According to DFT (LDA), the Ruddlesden-Popper phase Sr5Ti4O13 with 1 Al-for-Ti and 1 Nb-for-Ti substitutions per 2 formula units (lowest arrangement found, stress-free, space group C2, the ideal Ruddlesden-Popper cell's axes a ≤ b, single domain at 0 K and fixed strain) (remark: the same calculation in r2SCAN+rVV10 missed its lab check) has an orientationally averaged static dielectric constant of 89.6, an εa(0) of 118, an εb(0) of 120 and a static permittivity parallel to the c axis of 31.0.
At the DFT-PBEsol level, an anatase cell of 16 TiO2 units in which zinc replaces 1 of the titanium atoms and fluorine replaces 2 of the oxygen atoms (lowest arrangement found, stress-free, space group P-4m2, the ideal anatase cell's axes a ≤ b, single domain at 0 K and fixed strain) (remark: the same calculation in r2SCAN+rVV10 missed its lab check) shows an orientationally averaged static dielectric constant of 48.2, an εa(0) of 58.7, an εb(0) of 58.7 and a static permittivity parallel to the c axis of 27.4.
At the DFT-PBEsol level, a SrTiO3–SrHfO3 perovskite superlattice with (001) orientation (2 and 2 cation planes in turn, stress-free, space group Pmc21, pseudocubic axes a ≤ b, single domain at 0 K and fixed strain) (remark: the same calculation in r2SCAN+rVV10 missed its lab check; the cell is polar, so this may be a frozen ferroelectric's response; omits the quantum motion that keeps real SrTiO3 non-polar) shows an orientationally averaged static dielectric constant of 39.0, an out-of-plane εs of 47.5, an εa(0) of 34.7, an εb(0) of 34.7 and a static permittivity parallel to the c axis of 47.5.
According to DFT-PBEsol, rutile-phase TiO2 doped substitutionally with 1 La in place of Ti and interstitially with 1 Li per 16 formula units (lowest arrangement found, stress-free, space group P1, the ideal rutile cell's axes a ≤ b, single domain at 0 K and fixed strain) (remark: the same calculation in r2SCAN+rVV10 missed its lab check; the rutile cell is partly reconstructed; the rutile cell can't hold a distortion that may lower it; a very soft mode makes the permittivity uncertain along one axis; the cell is polar, so this may be a frozen ferroelectric's response; undoped rutile TiO2 comes out much too soft) has an orientationally averaged static dielectric constant of 266, an εa(0) of 285, an εb(0) of 166 and a static permittivity parallel to the c axis of 345.
At the DFT (LDA) level, Ruddlesden-Popper Sr5Ti4O13 with 1 Sr replaced by La and 1 Ti replaced by Sc per 2 formula units (lowest arrangement found, stress-free, space group P1, the ideal Ruddlesden-Popper cell's axes a ≤ b, single domain at 0 K and fixed strain) (remark: the same calculation in r2SCAN+rVV10 missed its lab check; functionals disagree over twofold along one direction; the cell is polar, so this may be a frozen ferroelectric's response) shows an orientationally averaged static dielectric constant of 112, an εa(0) of 188, an εb(0) of 112 and a static permittivity parallel to the c axis of 35.0.
According to DFT (LDA), silicon-doped Hf0.25Zr0.75O2, monoclinic P21/c polymorph, 3.12% cation-site doping (stress-free, one quasi-random Zr24Hf7SiO64 cell) has an average clamped static dielectric constant of 18.6, a smallest principal component of the clamped static dielectric tensor of 15.5, an intermediate principal clamped static permittivity ε^S of 19.1 and a maximum principal value of the clamped static dielectric tensor (constant strain) of 21.0.
According to r2SCAN+rVV10, polar orthorhombic (Pca21) HfO2 with Ba on 3.12% of the cation sites and Ta on 6.25% of the cation sites (stress-free, one quasi-random Hf29Ta2BaO64 cell) has an average clamped static dielectric constant of 22.5, a static dielectric tensor component ε11 at fixed strain, with 1 along the long axis a of 20.2, a clamped static relative permittivity along b of 25.0 and a static dielectric constant along the polar c axis at fixed strain of 22.5.
According to DFT-r2SCAN, Ge-substituted Pca2₁ Hf0.75Zr0.25O2, 3.12% of cation sites (stress-free, one quasi-random Hf23Zr8GeO64 cell) has an average clamped static dielectric constant of 23.1, a static dielectric tensor component ε11 at fixed strain, with 1 along the long axis a of 19.7, a clamped static relative permittivity along b of 25.5 and a static dielectric constant along the polar c axis at fixed strain of 24.2.
At the DFT-PBEsol level, Zr-site co-substituted SrZrO3 perovskite (1 Mg + 2 Nb, 8-f.u. cell) (lowest arrangement found, stress-free, space group P-1, pseudocubic axes a ≤ b ≤ c, single domain at 0 K and fixed strain) (remark: the same calculation in r2SCAN+rVV10 missed its lab check) shows an orientationally averaged static dielectric constant of 47.1, an εa(0) of 49.3, an εb(0) of 48.8 and a static permittivity parallel to the c axis of 43.1.
At the DFT-HSE06 level, P21/c Hf0.5Zr0.5O2 co-doped with 6.25% Sc on the cation sublattice and 3.12% Cl on the anion sublattice (stress-free, one quasi-random Hf15Zr15Sc2O62Cl2 cell) shows an average clamped static dielectric constant of 18.7, a smallest principal component of the clamped static dielectric tensor of 15.9, an intermediate principal clamped static permittivity ε^S of 19.6 and a maximum principal value of the clamped static dielectric tensor (constant strain) of 20.7.
At the r2SCAN+rVV10 with PBEsol's Born charges and ε∞ level, Pb-alloyed BaTiO3 perovskite with 1 Pb on the Ba sublattice per 8 formula units (stress-free, space group R3m, pseudocubic axes a ≤ b ≤ c, single domain at 0 K and fixed strain) (remark: this method missed its lab check; the cell is polar, so this may be a frozen ferroelectric's response) shows an orientationally averaged static dielectric constant of 64.5, an εa(0) of 64.5, an εb(0) of 64.5 and a static permittivity parallel to the c axis of 64.5.
At the DFT-PBEsol level, an anatase cell of 16 TiO2 units in which phosphorus replaces 1 of the titanium atoms and nitrogen replaces 1 of the oxygen atoms (lowest arrangement found, stress-free, space group P1, the ideal anatase cell's axes a ≤ b, single domain at 0 K and fixed strain) (remark: the same calculation in r2SCAN+rVV10 missed its lab check; the cell is polar, so this may be a frozen ferroelectric's response) shows an orientationally averaged static dielectric constant of 45.3, an εa(0) of 54.0, an εb(0) of 55.8 and a static permittivity parallel to the c axis of 26.0.
At the r2SCAN+rVV10 level, La/V co-doped tetragonal ZrO2 (P42/nmc) with 3.12% La and 3.12% V on the cation sites (stress-free, one quasi-random Zr30LaVO64 cell) (remark: this method missed its lab check) shows an average clamped static dielectric constant of 42.2, a smallest principal component of the clamped static dielectric tensor of 20.7, an intermediate principal clamped static permittivity ε^S of 51.8 and a maximum principal value of the clamped static dielectric tensor (constant strain) of 54.1.
According to DFT-PBEsol, neodymium-doped tetragonal ZrO2 (space group P42/nmc) with Nd on 6.25% of its cation sites and compensating vacancies on 1.56% of its O sites (clamped to the polar phase's (001) plane at -2% biaxial strain, in its own lowest orientation, one quasi-random Zr30Nd2O63 cell) (remark: the same calculation in r2SCAN+rVV10 missed its lab check) has an average clamped static dielectric constant of 40.1, a static εr normal to the film (constant strain, C4 axis along the film normal) of 24.9, a smallest principal component of the clamped static dielectric tensor of 24.9, an intermediate principal clamped static permittivity ε^S of 45.6 and a maximum principal value of the clamped static dielectric tensor (constant strain) of 49.7.
At the DFT-r2SCAN level, Pca2₁ HfO2 with 6.25% K on cation sites, compensated by vacancies on 4.69% of O sites (stress-free, one quasi-random Hf30K2O61 cell) (remark: the polar phase is strongly distorted) shows an average clamped static dielectric constant of 23.2, a static dielectric tensor component ε11 at fixed strain, with 1 along the long axis a of 21.2, a clamped static relative permittivity along b of 23.3 and a static dielectric constant along the polar c axis at fixed strain of 25.3.
At the r2SCAN+rVV10 with PBEsol's Born charges and ε∞ level, a CaTiO3–CaZrO3 perovskite superlattice with (111) orientation (2 and 2 cation planes in turn, stress-free, space group Pc, pseudocubic axes a ≤ b ≤ c, single domain at 0 K and fixed strain) (remark: this method missed its lab check; r2SCAN+rVV10 overestimates undoped CaTiO3's permittivity) shows an orientationally averaged static dielectric constant of 81.9, an out-of-plane εs of 67.0, an εa(0) of 90.2, an εb(0) of 77.8 and a static permittivity parallel to the c axis of 77.8.
At the DFT-r2SCAN level, monoclinic (P21/c) HfO2 with Si on 6.25% of the cation sites and Sn on 6.25% of the cation sites (stress-free, one quasi-random Hf28Si2Sn2O64 cell) shows an average clamped static dielectric constant of 17.6, a smallest principal component of the clamped static dielectric tensor of 14.6, an intermediate principal clamped static permittivity ε^S of 17.7 and a maximum principal value of the clamped static dielectric tensor (constant strain) of 20.6.
According to DFT-r2SCAN, Pca2₁ ZrO2 with 6.25% Na on cation sites, compensated by vacancies on 4.69% of O sites (stress-free, one quasi-random Zr30Na2O61 cell) has an average clamped static dielectric constant of 25.7, a static dielectric tensor component ε11 at fixed strain, with 1 along the long axis a of 22.4, a clamped static relative permittivity along b of 25.9 and a static dielectric constant along the polar c axis at fixed strain of 28.7.
According to DFT-PBEsol, perovskite-phase SrTiO3 with Nd occupying 3 of the Sr sites and Al occupying 3 of the Ti sites in 8 formula units (one quasi-random cell, stress-free, space group P1, pseudocubic axes a ≤ b ≤ c, single domain at 0 K and fixed strain) (remark: the same calculation in r2SCAN+rVV10 missed its lab check; the cell is polar, so this may be a frozen ferroelectric's response; omits the quantum motion that keeps real SrTiO3 non-polar) has an orientationally averaged static dielectric constant of 106, an εa(0) of 120, an εb(0) of 150 and a static permittivity parallel to the c axis of 48.0.
At the r2SCAN+rVV10 level, P21/c ZrO2 co-doped with 3.12% Y on the cation sublattice and 1.56% Cl on the anion sublattice (stress-free, one quasi-random Zr31YO63Cl cell) shows an average clamped static dielectric constant of 20.1, a smallest principal component of the clamped static dielectric tensor of 16.6, an intermediate principal clamped static permittivity ε^S of 20.9 and a maximum principal value of the clamped static dielectric tensor (constant strain) of 22.8.
According to DFT-PBEsol, rutile-phase TiO2 containing 2 In and 1 W in place of Ti atoms per 16 formula units (lowest arrangement found, stress-free, space group P1, the ideal rutile cell's axes a ≤ b, single domain at 0 K and fixed strain) (remark: the same calculation in r2SCAN+rVV10 missed its lab check; the rutile cell can't hold a distortion that may lower it; the cell is polar, so this may be a frozen ferroelectric's response; undoped rutile TiO2 comes out much too soft) has an orientationally averaged static dielectric constant of 152, an εa(0) of 99.7, an εb(0) of 102 and a static permittivity parallel to the c axis of 254.
At the DFT-r2SCAN level, Sc/Mo co-substituted HfO2 (monoclinic, P21/c) with cation fractions of 6.25% and 3.12%, respectively (stress-free, one quasi-random Hf29Sc2MoO64 cell) shows an average clamped static dielectric constant of 18.4, a smallest principal component of the clamped static dielectric tensor of 14.9, an intermediate principal clamped static permittivity ε^S of 19.1 and a maximum principal value of the clamped static dielectric tensor (constant strain) of 21.3.
At the DFT-r2SCAN level, t-Hf0.5Zr0.5O2 (space group P42/nmc) with 3.12% Sr on cation sites, 1.56% compensating V_O and 3.12% uncompensated V_O, each per O site (stress-free, one quasi-random Zr16Hf15SrO61 cell) (remark: the same calculation in r2SCAN+rVV10 missed its lab check; the tetragonal cell is distorted, and is tetragonal only on average) shows an average clamped static dielectric constant of 33.0, a smallest principal component of the clamped static dielectric tensor of 25.9, an intermediate principal clamped static permittivity ε^S of 35.3 and a maximum principal value of the clamped static dielectric tensor (constant strain) of 38.0.
At the DFT (LDA) level, Pb-alloyed BaTiO3 perovskite with 6 Pb on the Ba sublattice per 8 formula units (one quasi-random cell, stress-free, space group P4mm, pseudocubic axes a ≤ b ≤ c, single domain at 0 K and fixed strain) (remark: the same calculation in r2SCAN+rVV10 missed its lab check; the cell is polar, so this may be a frozen ferroelectric's response) shows an orientationally averaged static dielectric constant of 188, an εa(0) of 263, an εb(0) of 263 and a static permittivity parallel to the c axis of 36.7.